{"formula": "InGaSb2", "sg": "Cm", "xc": "r2SCAN", "remark": "doubtful: it includes the strain energy of another functional's geometry", "E − E(Cm order, 39% unlike pairs) [meV atom⁻¹]": 8.766}
{"formula": "CdHgTe2", "sg": "Cm", "xc": "PBE+rVV10L", "remark": "doubtful: it includes the strain energy of another functional's geometry", "E − E(Cm order, 39% unlike pairs) [meV atom⁻¹]": 0.125}
{"formula": "Cd3SeTe2", "sg": "Cm", "case": "ordered, space group Cm, 44% unlike pairs", "xc": "PBEsol", "E − E(Cm order, 39% unlike pairs) [meV atom⁻¹]": 3.162}